| Compound | Symmetry | Case | Theory | Remark | Result |
|---|---|---|---|---|---|
| ErNi2B2 | C2/c | (010) surface, no spin | r2SCAN meta-GGA | - | surface energy per unit area 2.19 J/m^2 |
| Ni3Se8 | R-3 | - | r2SCAN meta-GGA | - | incompressibility 62 GPa |
| CsDyMgSe3 | Cmcm | Li replacing Mg | the study of a defect (r2SCAN, against HSE06's band edges, with one trapped carrier's self-interaction removed) | - | E_f(defect) at E_F = (E_V + E_C)/2 for the most favorable chemical potentials -0.36 eV |
| Al3F5H4 | C2/c | - | HSE06 hybrid DFT | - | calculated bandgap 5.99 eV |
| Be3K4O5 | C2/c | - | r2SCAN meta-GGA | - | average volume per atom 14.6 Å³/atom |
| Ni9Pt2W | C2/m | - | r2SCAN meta-GGA | - | heat of formation -0.07 eV atom⁻¹ |
| (10-11)-oriented Pd16Si7Zr6 surface | R3m | - | r2SCAN meta-GGA | - | surface energy per unit area 1.55 J/m^2 |
| N3ZnZr2 | R3m | - | r2SCAN meta-GGA | - | average volume per atom 12.2 Å³/atom |
| Ti2Mo2Tc2Al | R-3m | (01-15) surface | r2SCAN meta-GGA | - | work function φ 3.67 eV |
| F4InTl | P2_1/m | - | derived from HSE06, and from the study of self-trapping (r2SCAN+rVV10, with the carrier's self-interaction removed), with any spin-orbit correction | - | calculated E_g (incl. any SOC shift) − STH level depth 1.82 eV |
| O4Pb2Th | I4/mmm | - | r2SCAN meta-GGA | - | VB1–VB2 splitting at the VBM 1.11 eV |
| AgBa2O6W | I4/m | - | r2SCAN+U | - | average volume per atom 14.6 Å³/atom |
| FN7Y8 | Fm-3m | - | r2SCAN meta-GGA | - | magnetic moment per atom 0.00 μ_B/atom |
| AgCu3O4 | Cmmm | - | r2SCAN meta-GGA | the magnetic order is undecided | largest local moment 0.46 Bohr magnetons; magnetisation μ_0M 0.13 T; absolute spin polarisation at the Fermi level 6 % |
| (310)-oriented Mo2Ni3Pd3W surface | Pmmn | spin polarisation off | r2SCAN meta-GGA | - | work function φ 4.94 eV |
| In4MoNi8Te8 | P6_3/mmc | - | r2SCAN+rVV10 | - | average volume per atom 20.1 Å³/atom |